Computed values

Formula, Symmetry, Case, Functional, Remark, Result
silver copper sulfide, "Pnma, #62", "Mg substituting for Cu, growth conditions giving the lowest defect formation energy", r²SCAN with HSE06 band edges, further charges may be stable, midgap formation energy 1.55 eV
thiospinel CoRh₂S₄(100), "Fd3̄m, #227", "Co-terminated, with 2 S beneath", r²SCAN, -, vacuum work function 5.24 eV
C15 CaNi₂(100), -, "terminated by a half-occupied layer of Ca, with 2 Ni beneath", r²SCAN, -, outward relaxation of surface Ca atoms relative to the slab center 0.12 Å
SmBO3, P-1, "Zr on Sm's site, site 2i at 0.44 0.22 0.81", HSE06, 4f levels left out, ε(0/+1) − E_v 4.92 eV; donor ionization energy (0/+1) 2.04 eV